DFT results

Formula & System & Theory & Remark & Energy of co-adsorbing both molecules ahead of reaction (negative when bound) [eV] & Reaction energy from separated reactants to separated products [eV] & Reaction energy from separated reactants to separated products, best site found [eV] & Energy of the adsorbed products relative to the separated reactants, before desorption [eV] & Total desorption energy of the two gaseous products [eV] \\
\hline
α-cristobalite SiO$_{2}$(101) terminated by 4.9 non-geminal single silanol groups per nm² & reaction O-Si(nPr)(OMe)2* + H2O + H2O → O-Si(nPr)(OH)(OMe)* + MeOH + H2O (co-reactant's ligand exchange; following O-H* + Si(nPr)(OMe)3 → O-Si(nPr)(OMe)2* + MeOH; the grafted Si is bonded to one O of the surface), 1.63 nm² supercell & r2SCAN+rVV10 & not checked against measurements & -1.25 & 0.05 & -0.04 & -1.04 & 1.09 \\